DFT results

Crystal; Method; Result
tetragonal PdS (101)/cubic Si (110) heterojunction, fit 2; r2SCAN+rVV10 with HSE06 band edges; "barrier height for holes going from PdS to Si -0.451 eV; barrier height for electrons going from Si to PdS -0.685 eV"
cubic NbRuSb (110)/tetragonal Si3Ge (112) [diamond structure (110)] heterojunction; r2SCAN+rVV10 with HSE06 band edges; "barrier height for holes going from NbRuSb to Si3Ge -0.516 eV; barrier height for electrons going from Si3Ge to NbRuSb -0.347 eV"
orthorhombic PbO (100)/InSe (0001) (P63/mmc) heterojunction; r2SCAN+rVV10 with HSE06 band edges; "barrier height for holes going from PbO to InSe 0.0731 eV; barrier height for electrons going from InSe to PbO 1.85 eV"
monoclinic HfZrO4 (10-2) [ferroelectric hafnia (210)]/orthorhombic MgGeN2 (010) heterojunction; r2SCAN+rVV10 with HSE06 band edges; "barrier height for holes going from HfZrO4 to MgGeN2 -1.86 eV; barrier height for electrons going from MgGeN2 to HfZrO4 -0.304 eV"